Calculated properties

crystal, case, method, remark, result
reaction AlH(CH3)2* → AlH(CH3)* + CH3* on Al/Ni-terminated NiAl(110) precovered with 2.4 (Cp) per nm², slab area 1.64 × 10⁻¹⁴ cm² per cell, harmonic transition-state theory on optB88-vdW//rev-vdW-DF2, "the same calculation in rev-vdW-DF2 missed its lab check on clean surfaces' barriers; the layer rearranges into a higher form than its reference, and a lower one may exist; the search may have missed a lower arrangement of the layer", log10 of the forward rate coefficient in s⁻¹ at 200 °C 5.7; log10 of the forward rate coefficient in s⁻¹ at 300 °C 7.0; log10 of the forward rate coefficient in s⁻¹ at 400 °C 7.8
the reaction W((CH3)3CN)2(N(CH3)2)2* → W((CH3)3CN)(N(CH3)2)2* + (CH3)3CN* on Si-terminated tetragonal WSi2(112), -, harmonic transition-state theory on rev-vdW-DF2, this method missed its lab check on barriers, "log10 of the forward rate coefficient in s⁻¹ at 200 °C -8.8; log10 of the forward rate coefficient in s⁻¹ at 300 °C -5.1; log10 of the forward rate coefficient in s⁻¹ at 400 °C -2.4; log10(k_rev/s⁻¹) at 300 °C, per site at unit coverages -15.7; log10 of the reactive sticking coefficient at 300 °C -1.9"
reaction Rh(EtCp)(chd)* → Rh(cyclo[CH2CHCHCHCHCH])(EtCp)* + H* on Rh(111) precovered with 10.2 H per nm², "1.57 nm² cell, chd: 1,3-cyclohexadiene", harmonic transition-state theory on r2SCAN+rVV10//rev-vdW-DF2, "the same calculation in rev-vdW-DF2 missed its lab check on clean surfaces' barriers; the slab's lower magnetic state isn't used; may be too fast, as any rise to the separated fragments isn't counted", log10 of the forward rate coefficient in s⁻¹ at 200 °C 6.7; log10 of the forward rate coefficient in s⁻¹ at 300 °C 7.8; log10 of the forward rate coefficient in s⁻¹ at 400 °C 8.6
reaction H2* → 2 H* on Si-terminated PtSi(011) (axes b < a < c) precovered with 11.4 F per nm², slab area 1.58 × 10⁻¹⁴ cm² per cell, harmonic transition-state theory on r2SCAN+rVV10//rev-vdW-DF2, the same calculation in rev-vdW-DF2 missed its lab check on clean surfaces' barriers; the surface itself rearranges; the layer rearranges into a lower form than its reference; an adsorbed state may be short-lived; the layer has a lower arrangement that the search missed; counts from the reactant's rearranged layer; the search may have missed a lower arrangement of the layer; may include a further rebuilding of the surface; the layer is metastable, log10 of the forward rate coefficient in s⁻¹ at 200 °C -2.8; log10 of the forward rate coefficient in s⁻¹ at 300 °C -0.6; log10 of the forward rate coefficient in s⁻¹ at 400 °C 1.0
reaction Ni(acac)2* → Ni(CH3C(O)CHC(CH2)O)(acac)* + H* on Ni/Si-terminated NiSi(010) (axes b < a < c), acac: acetylacetonate, harmonic transition-state theory on optB88-vdW//rev-vdW-DF2, "the same calculation in rev-vdW-DF2 missed its lab check on barriers; the barrier may be far too high, as the path may not begin at the reactant's lowest pose", "log10 of the forward rate coefficient in s⁻¹ at 200 °C 4.0; log10 of the forward rate coefficient in s⁻¹ at 300 °C 5.7; log10 of the forward rate coefficient in s⁻¹ at 400 °C 6.9; log10(k_rev/s⁻¹) at 300 °C, per site at unit coverages -0.1; log10 of the reactive sticking coefficient at 300 °C 0.0"
SiF3CH3* fragmentation step giving CH3* + SiF3* on an Pt(111) slab, -, harmonic transition-state theory on RPBE//rev-vdW-DF2, "the reactant is unbound in this method, so this means little", log10 of the forward rate coefficient in s⁻¹ at 200 °C -6.5; log10 of the forward rate coefficient in s⁻¹ at 300 °C -3.4; log10 of the forward rate coefficient in s⁻¹ at 400 °C -1.3
surface reaction H2O* → OH* + H* over Ir(111) at a Me-amd coverage of 2.5 per nm², "1.61 nm² cell, Me-amd: N,N'-dimethylacetamidinate", harmonic transition-state theory on r2SCAN+rVV10//rev-vdW-DF2, the same calculation in rev-vdW-DF2 missed its lab check on clean surfaces' barriers, "log10 of the forward rate coefficient in s⁻¹ at 200 °C 4.4; log10 of the forward rate coefficient in s⁻¹ at 300 °C 5.6; log10 of the forward rate coefficient in s⁻¹ at 400 °C 6.4; log10(k_rev/s⁻¹) at 300 °C, per site at unit coverages 7.3; log10 of the reactive sticking probability at 300 °C, assuming no blocking by the layer -3.5"
decomposition of surface-bound H2 to 2 surface-bound hydrogen atoms on Mo(321) already carrying 6.3 I per nm², slab area 1.11 × 10⁻¹⁴ cm² per cell, harmonic transition-state theory on optB88-vdW//rev-vdW-DF2, the same calculation in rev-vdW-DF2 missed its lab check on clean surfaces' barriers; an adsorbed state may be short-lived; getting through the layer probably has a higher barrier; the saddle is mainly another motion than the bond's breaking, log10 of the forward rate coefficient in s⁻¹ at 200 °C 8.0; log10 of the forward rate coefficient in s⁻¹ at 300 °C 8.2; log10 of the forward rate coefficient in s⁻¹ at 400 °C 8.3
"SiCl3OCH3* → SiCl2OCH3* + Cl* elementary reaction on Si-terminated ZrSi2 ((021) facet, axes c < a < b)", -, harmonic transition-state theory on r2SCAN+rVV10//rev-vdW-DF2, "the same calculation in rev-vdW-DF2 missed its lab check on barriers; an adsorbed state has a lower form, perhaps behind a barrier; the saddle is mainly another motion than the bond's breaking", log10 of the forward rate coefficient in s⁻¹ at 200 °C 8.8; log10 of the forward rate coefficient in s⁻¹ at 300 °C 9.2; log10 of the forward rate coefficient in s⁻¹ at 400 °C 9.5
"Al(CH3)3* → Al(CH3)2* + CH3* over IrAl(110) terminated by Al and Ir, CH3 precoverage 7.8 nm⁻²", slab area 1.02 × 10⁻¹⁴ cm² per cell, harmonic transition-state theory on optB88-vdW//rev-vdW-DF2, "the same calculation in rev-vdW-DF2 missed its lab check on clean surfaces' barriers; an adsorbed state may be short-lived; the surface itself rearranges; the layer rearranges into a higher form than its reference, and a lower one may exist; getting through the layer probably has a higher barrier; no saddle was found on the path", "log10 of the forward rate coefficient in s⁻¹ at 200 °C -10.6; log10 of the forward rate coefficient in s⁻¹ at 300 °C -7.0; log10 of the forward rate coefficient in s⁻¹ at 400 °C -4.5; log10(k_rev/s⁻¹) at 300 °C, per site at unit coverages 9.5"
reaction Ti(cyclo[CCHCHCHCH])(Cp)* → Ti(Cp)* + cyclo[CCHCHCHCH]* on Si/Ti-terminated C54-TiSi2(131) (axes a < b < c), -, harmonic transition-state theory on optB88-vdW//rev-vdW-DF2, "the same calculation in rev-vdW-DF2 missed its lab check on barriers; an adsorbate's ring lies on the surface, and has nearly left its metal; the saddle has no imaginary mode on a rigid slab", log10 of the forward rate coefficient in s⁻¹ at 200 °C 6.1; log10 of the forward rate coefficient in s⁻¹ at 300 °C 7.3; log10 of the forward rate coefficient in s⁻¹ at 400 °C 8.1
the reaction RuCl2(CO)3* + O* → RuCl2(CO)2* + CO2* on Ru(0001) precovered with 10.1 O per nm², 1.59 nm² cell, harmonic transition-state theory on r2SCAN+rVV10//rev-vdW-DF2, "the same calculation in rev-vdW-DF2 missed its lab check on clean surfaces' barriers; the barrier may be too high, as the path starts above the reactants' lowest state; the barrier may be too low, as DFT didn't follow the whole path; a lower path may have been missed; DFT didn't follow the whole path; may be too fast, as any rise to the separated fragments isn't counted", "lg(kf/s⁻¹) at 200 °C, site-normalised, unit coverages -9.3; lg(kf/s⁻¹) at 300 °C, site-normalised, unit coverages -5.4; lg(kf/s⁻¹) at 400 °C, site-normalised, unit coverages -2.6"
step NH3* + Br* → NH2* + HBr* on tetragonal MoSi2(110) terminated by Mo/Si, -, harmonic transition-state theory on optB88-vdW//rev-vdW-DF2, the same calculation in rev-vdW-DF2 missed its lab check on barriers, "lg(kf/s⁻¹) at 200 °C, site-normalised, unit coverages -4.4; lg(kf/s⁻¹) at 300 °C, site-normalised, unit coverages -1.6; lg(kf/s⁻¹) at 400 °C, site-normalised, unit coverages 0.4; log10(k_rev/s⁻¹) at 300 °C, per site at unit coverages 9.9"
elementary step cyclo[CCCHCHCH]* ⟶ CHCHCHCC* on the Al-terminated (10-11) facet of Ni2Al3, -, harmonic transition-state theory on RPBE//rev-vdW-DF2, -, log10 of the forward rate coefficient in s⁻¹ at 200 °C -8.4; log10 of the forward rate coefficient in s⁻¹ at 300 °C -4.6; log10 of the forward rate coefficient in s⁻¹ at 400 °C -1.9; base-10 logarithm of the reverse reaction rate constant in s⁻¹ at 300 °C 0.6
the reaction Hf(CpH)(NH2)Cl* → Hf(NH2)Cl* + CpH* on Hf/N-terminated HfN(100), -, harmonic transition-state theory on r2SCAN+rVV10//rev-vdW-DF2, "the same calculation in rev-vdW-DF2 missed its lab check on barriers; the barrier may be too low, as DFT didn't follow the whole path", "log10 of the forward rate coefficient in s⁻¹ at 200 °C -4.6; log10 of the forward rate coefficient in s⁻¹ at 300 °C -1.4; log10 of the forward rate coefficient in s⁻¹ at 400 °C 0.9; log10(k_rev/s⁻¹) at 300 °C, per site at unit coverages 1.5"
reaction Co(Me-amd)2* + H* → Co(Me-amd)* + HMe-amd* on Co/Si-terminated CoSi(100) precovered with 10.2 H per nm², "1.56 nm² cell, HMe-amd: N,N'-dimethylacetamidine, Me-amd: N,N'-dimethylacetamidinate", harmonic transition-state theory on r2SCAN+rVV10//rev-vdW-DF2, "the same calculation in rev-vdW-DF2 missed its lab check on clean surfaces' barriers; the energy of spin polarization is rev-vdW-DF2's; a lower minimum lies just before the saddle; DFT didn't follow the whole path; the slab's lower magnetic state isn't used; may be too fast, as any rise to the separated fragments isn't counted", "lg(kf/s⁻¹) at 200 °C, site-normalised, unit coverages -0.2; lg(kf/s⁻¹) at 300 °C, site-normalised, unit coverages 2.3; lg(kf/s⁻¹) at 400 °C, site-normalised, unit coverages 4.0"
H2O + Cl → HCl + OH reaction with all species adsorbed on Si/Ti-terminated Ti5Si3(0001), -, harmonic transition-state theory on rev-vdW-DF2, this method missed its lab check on barriers; the program warned about an electronic state, "lg(kf/s⁻¹) at 200 °C, site-normalised, unit coverages 0.4; lg(kf/s⁻¹) at 300 °C, site-normalised, unit coverages 2.6; lg(kf/s⁻¹) at 400 °C, site-normalised, unit coverages 4.1; log10(k_rev/s⁻¹) at 300 °C, per site at unit coverages 9.1"
reaction Al(CH3)2F* → Al(CH3)2* + F* on Al-terminated D023-ZrAl3(110), -, harmonic transition-state theory on r2SCAN+rVV10//rev-vdW-DF2, the same calculation in rev-vdW-DF2 missed its lab check on barriers, "log10 of the forward rate coefficient in s⁻¹ at 200 °C 7.3; log10 of the forward rate coefficient in s⁻¹ at 300 °C 8.4; log10 of the forward rate coefficient in s⁻¹ at 400 °C 9.1; log10(k_rev/s⁻¹) at 300 °C, per site at unit coverages 10.5; log10 of the reactive sticking coefficient at 300 °C 0.0"
"adsorbed AlI2 → adsorbed AlI + adsorbed I on η2-CuAl(001) with Al/Cu termination, lattice axes labelled so that b < c < a", -, harmonic transition-state theory on rev-vdW-DF2, this method missed its lab check on barriers, "log10 of the forward rate coefficient in s⁻¹ at 200 °C 11.1; log10 of the forward rate coefficient in s⁻¹ at 300 °C 11.3; log10 of the forward rate coefficient in s⁻¹ at 400 °C 11.5; log10(k_rev/s⁻¹) at 300 °C, per site at unit coverages 10.0"
reaction CpH* → (Cp)* + H* on Al/Cu-terminated θ-CuAl2(101), -, harmonic transition-state theory on optB88-vdW//rev-vdW-DF2, the same calculation in rev-vdW-DF2 missed its lab check on barriers, "log10 of the forward rate coefficient in s⁻¹ at 200 °C 9.9; log10 of the forward rate coefficient in s⁻¹ at 300 °C 10.7; log10 of the forward rate coefficient in s⁻¹ at 400 °C 11.3; log10(k_rev/s⁻¹) at 300 °C, per site at unit coverages 5.3; log10 of the reactive sticking coefficient at 300 °C -1.6"
the reaction CoCp(CO)2* → Co(CO)2* + (Cp)* on Co(0001), -, harmonic transition-state theory on RPBE//rev-vdW-DF2, "the path may rise further; only an estimate, as no saddle converged", "log10 of the forward rate coefficient in s⁻¹ at 200 °C -4.3; log10 of the forward rate coefficient in s⁻¹ at 300 °C -1.2; log10 of the forward rate coefficient in s⁻¹ at 400 °C 0.9; log10(k_rev/s⁻¹) at 300 °C, per site at unit coverages -1.0; log10 of the reactive sticking coefficient at 300 °C -16.2"
Al(N(CH3)2)3* + RuF5* → Al(N(CH3)2)3F* + RuF4* on the Al/Ru-terminated RuAl(110) surface, -, harmonic transition-state theory on RPBE//rev-vdW-DF2, "the barrier may be far too high, as the top wasn't joined to the reactant; no saddle, as the path falls straight to the products; further bonds break past the saddle", "lg(kf/s⁻¹) at 200 °C, site-normalised, unit coverages 9.0; lg(kf/s⁻¹) at 300 °C, site-normalised, unit coverages 9.8; lg(kf/s⁻¹) at 400 °C, site-normalised, unit coverages 10.3; log10(k_rev/s⁻¹) at 300 °C, per site at unit coverages 0.7"
the reaction PH3* → PH2* + H* on Si-terminated Mo5Si3(110), -, harmonic transition-state theory on RPBE//rev-vdW-DF2, -, "log10 of the forward rate coefficient in s⁻¹ at 200 °C 12.8; log10 of the forward rate coefficient in s⁻¹ at 300 °C 12.9; log10 of the forward rate coefficient in s⁻¹ at 400 °C 12.9; log10(k_rev/s⁻¹) at 300 °C, per site at unit coverages 4.4; log10 of the reactive sticking coefficient at 300 °C 0.0"
the reaction Co(CH2CHCH2)(CO)3* → Co(CO)3* + CH2CHCH2* on Co/Si-terminated CoSi2(110), -, harmonic transition-state theory on optB88-vdW//rev-vdW-DF2, "the same calculation in rev-vdW-DF2 missed its lab check on barriers; an adsorbed state has a lower form, perhaps behind a barrier; the path may rise further; only an estimate, as no saddle converged; further bonds break past the saddle", log10 of the forward rate coefficient in s⁻¹ at 200 °C 11.3; log10 of the forward rate coefficient in s⁻¹ at 300 °C 11.4; log10 of the forward rate coefficient in s⁻¹ at 400 °C 11.6
Si(CH3)3(OH)* fragmentation step giving Si(CH3)3* + OH* on an W(110) slab, -, harmonic transition-state theory on RPBE//rev-vdW-DF2, -, "log10 of the forward rate coefficient in s⁻¹ at 200 °C 0.7; log10 of the forward rate coefficient in s⁻¹ at 300 °C 2.5; log10 of the forward rate coefficient in s⁻¹ at 400 °C 3.8; log10(k_rev/s⁻¹) at 300 °C, per site at unit coverages 3.3; log10 of the reactive sticking coefficient at 300 °C -13.3"
reaction Mo(HN(CH3)2)(N(CH3)2)3(NH2)* → Mo(N(CH3)2)3(NH2)* + HN(CH3)2* on Mo/N-terminated β-Mo2N(001), -, harmonic transition-state theory on optB88-vdW//rev-vdW-DF2, "the same calculation in rev-vdW-DF2 missed its lab check on barriers; the barrier may be too low, as DFT didn't follow the whole path", "log10 of the forward rate coefficient in s⁻¹ at 200 °C 7.5; log10 of the forward rate coefficient in s⁻¹ at 300 °C 8.8; log10 of the forward rate coefficient in s⁻¹ at 400 °C 9.7; log10(k_rev/s⁻¹) at 300 °C, per site at unit coverages -3.4"
the reaction Ti(N(CH3)2)2Cl2* → Ti(CH3NCH2)(N(CH3)2)Cl2* + H* on Al-terminated Al3Ti(110) precovered with 2.9 CH3CH(CH2)CH3 per nm², 1.4 nm² cell, harmonic transition-state theory on RPBE//rev-vdW-DF2, "the layer rearranges into a higher form than its reference, and a lower one may exist; the search may have missed a lower arrangement of the layer; may be too fast, as any rise to the separated fragments isn't counted; the reactant is unbound in this method, so this means little", log10 of the forward rate coefficient in s⁻¹ at 200 °C 0.1; log10 of the forward rate coefficient in s⁻¹ at 300 °C 2.4; log10 of the forward rate coefficient in s⁻¹ at 400 °C 4.0